DFT results

Crystal	Symmetry	Method	Result
Zn<sub>3</sub>GaB<sub>6</sub>PO<sub>12</sub>	R3m	r²SCAN	average QTAIM atomic volume of Zn 11.1 Å³; average QTAIM atomic volume of Ga 10.1 Å³; average QTAIM atomic volume of B 1.2 Å³; average QTAIM atomic volume of P 25.8 Å³; average QTAIM atomic volume of O 12.1 Å³
Fr<sub>2</sub>TaF<sub>7</sub>	C2/c	r²SCAN	average QTAIM atomic volume of Fr 40.4 Å³; average QTAIM atomic volume of Ta 8.6 Å³; average QTAIM atomic volume of F 15.5 Å³
SrGe3Se4	Pm	r²SCAN+rVV10	average QTAIM atomic volume of Sr 18.4 Å³; average QTAIM atomic volume of Ge 20.1 Å³; average QTAIM atomic volume of Se 29.6 Å³
BaSrCa<sub>2</sub>S<sub>4</sub>	Imma	r²SCAN+rVV10	average QTAIM atomic volume of Ba 25.6 Å³; average QTAIM atomic volume of Sr 19.1 Å³; average QTAIM atomic volume of Ca 13.8 Å³; average QTAIM atomic volume of S 34.5 Å³
Cu<sub>4</sub>InGa	C2/m	r²SCAN	average QTAIM atomic volume of Cu 13.1 Å³; average QTAIM atomic volume of In 17.7 Å³; average QTAIM atomic volume of Ga 15.3 Å³
Sr4Ga2O7	P21/c	r²SCAN	average QTAIM atomic volume of Sr 17.1 Å³; average QTAIM atomic volume of Ga 9.0 Å³; average QTAIM atomic volume of O 16.2 Å³
Y<sub>8</sub>Zn<sub>2</sub>Ga	C2/m	r²SCAN	average QTAIM atomic volume of Y 22.9 Å³; average QTAIM atomic volume of Zn 37.9 Å³; average QTAIM atomic volume of Ga 42.4 Å³
ScZr<sub>2</sub>As<sub>3</sub>	C2/m	r²SCAN	average QTAIM atomic volume of Sc 11.1 Å³; average QTAIM atomic volume of Zr 14.8 Å³; average QTAIM atomic volume of As 28.4 Å³
Sr<sub>3</sub>LaY<sub>3</sub>Te<sub>8</sub>	R-3m	r²SCAN+rVV10	average QTAIM atomic volume of Sr 20.2 Å³; average QTAIM atomic volume of La 23.7 Å³; average QTAIM atomic volume of Y 17.1 Å³; average QTAIM atomic volume of Te 47.5 Å³
Sc4NiRh2Ga	R-3m	r²SCAN	average QTAIM atomic volume of Sc 10.7 Å³; average QTAIM atomic volume of Ni 19.6 Å³; average QTAIM atomic volume of Rh 25.6 Å³; average QTAIM atomic volume of Ga 21.8 Å³
KCeP<sub>4</sub>O<sub>12</sub>	P2<sub>1</sub>/c	r²SCAN+U	average QTAIM atomic volume of K 18.6 Å³; average QTAIM atomic volume of Ce 17.6 Å³; average QTAIM atomic volume of P 2.9 Å³; average QTAIM atomic volume of O 16.3 Å³
Ag<sub>3</sub>F<sub>4</sub>	P6<sub>3</sub>/m	r²SCAN	average QTAIM atomic volume of Ag 17.7 Å³; average QTAIM atomic volume of F 13.3 Å³
BaIrPdGe<sub>2</sub>	I-4m2	r²SCAN	average QTAIM atomic volume of Ba 26.9 Å³; average QTAIM atomic volume of Ir 22.9 Å³; average QTAIM atomic volume of Pd 19.0 Å³; average QTAIM atomic volume of Ge 20.8 Å³
Zr<sub>2</sub>MoGa<sub>2</sub>	P4/mbm	r²SCAN	average QTAIM atomic volume of Zr 14.8 Å³; average QTAIM atomic volume of Mo 22.4 Å³; average QTAIM atomic volume of Ga 19.2 Å³
γ-Zn<sub>3</sub>(PO<sub>4</sub>)<sub>2</sub>	-	r²SCAN	average QTAIM atomic volume of Zn 10.0 Å³; average QTAIM atomic volume of P 2.8 Å³; average QTAIM atomic volume of O 15.1 Å³
Y<sub>5</sub>Os<sub>4</sub>Ge<sub>10</sub>	P4/mbm	r²SCAN	average QTAIM atomic volume of Y 15.3 Å³; average QTAIM atomic volume of Os 22.8 Å³; average QTAIM atomic volume of Ge 19.9 Å³